rev-vdW-DF2 predicts that the CH$_2$CHCCH adsorbate on Rh(100) has a closest C(ads)–Rh(surf) contact of 2.01 angstrom, a d$_{max}$(C-H) within the adsorbate of 1.12 angstrom and a length of the longest C-C bond within the adsorbed species of 1.47 angstrom.